Calculated properties

Q: What does r2SCAN give for SrMg11Pt [C2/m, #12]?
A: The average partial charge on strontium by Bader partitioning is 1.26 e and the average partial charge on platinum by Bader partitioning is -6.26 e.

Task: estimate the HSE06 result for FrAl(SO4)2 [P-3, #147].
Answer: calculated minimum direct energy gap 7.50 eV, calculated Eg (with SOC) 7.35 eV and calculated Eg^dir (with SOC) 7.50 eV

Task: estimate the r2SCAN result for CaB12H12 [C2/c, #15].
Answer: average partial charge on calcium by Bader partitioning 1.62 e, average partial charge on boron by Bader partitioning 0.50 e and average partial charge on hydrogen by Bader partitioning -0.64 e

Q: What does r2SCAN+rVV10 give for Na4BeCl6 [Cc]?
A: The nearest-neighbour Be–Cl distance is 2.01 Å and the nearest-neighbour Na–Cl distance is 2.61 Å.

Q: What does r2SCAN+U give for CuZn2WO6 [P2_1/c, #14]?
A: The calculated minimum direct energy gap is 2.00 eV and the calculated Eg (with SOC) is 1.99 eV.

Task: estimate the r2SCAN result for Ni4Zn3Al [P4/mmm, #123].
Answer: ρλ along the worst axis 12.3 ×10⁻¹⁶ Ω m²

Q: What does r2SCAN give for Sc2VRu3 [Cmmm, #65]?
A: The volume per atom is 15.2 Å^3/atom.

Q: What does r2SCAN give for Ni5Al3Si2 [Cmcm, #63]?
A: The E_form is -0.57 eV atom⁻¹.

Task: estimate the r2SCAN result for SrPd2Ge [Pnma, #62].
Answer: abs. cross section per particle volume (small sphere in water, 400–700 nm) 19 μm²/μm³ and abs. cross section per particle volume (small sphere in water, 700–1350 nm) 8.2 μm²/μm³

Task: estimate the HSE06 result for Y2BiAs [P6_3/mmc, #194].
Answer: calculated Eg (with SOC) 0.00 eV

Q: What does r2SCAN+U give for Ca2BiMnO6 [Cmc2_1, #36]?
A: The calcium electric field gradient (Vzz) is 2.87 ×10²¹ V/m², the EFG asymmetry parameter η at the Ca site is 0.79, the modulus of the calcium nuclear quadrupole coupling e²Qq/h is 2.83 MHz, the frequency of the uppermost Ca NQR line is 0.566 MHz, the bismuth electric field gradient (Vzz) is -32.2 ×10²¹ V/m² and the EFG asymmetry parameter η at the Bi site is 0.24.

Task: estimate the r2SCAN result for the 99Ru Mössbauer spectrum of MgRuB2 [Pnma].
Answer: Ru isomer shift relative to Ru metal -0.16 mm/s, Ru quadrupole coupling constant 0.49 mm/s, ruthenium electric field gradient (Vzz) 6.34 ×10²¹ V/m² and EFG asymmetry parameter η at the Ru site 0.18

Q: What does r2SCAN give for Pd9CuSn2 [P4/mmm]?
A: The reflectance at 450 nm is 60 %, the reflectance at 550 nm is 62 %, the reflectance at 633 nm is 67 % and the reflectance at 650 nm is 67 %.

Task: estimate the r2SCAN result for Ac2AuIrO8 [P-1, #2].
Answer: actinium electric field gradient (Vzz) -27.1 ×10²¹ V/m² and EFG asymmetry parameter η at the Ac site 0.15

Task: estimate the r2SCAN result for RhSb2O6 [P4_2/mnm, #136] (remark: metallic, and in good metals electrons carry most of the heat).
Answer: K/μ 2.48, longitudinal sound velocity vL 6.73 km/s, transverse sound velocity 3.45 km/s, average acoustic velocity 3.86 km/s, Debye temperature (ΘD) 504 K and glass limit of κ_lat 1.5 W/mK

Q: What does r2SCAN give for La3RuIn3Ge2 [P-62m, #189]?
A: The per-atom electron population of the occupied Ge(4p) states is 2.9 and the band center ε_4p − EF of occupied Ge states is -2.16 eV.